First-principles data

AlIn2N6Sc3 in Cm | SevenNet-l3i5+D3(BJ) (machine-learned potential) | E_form -1.16 eV per atom
N2O3S3Tl2 in Pm | SCAN | computed energy gap 0.64 eV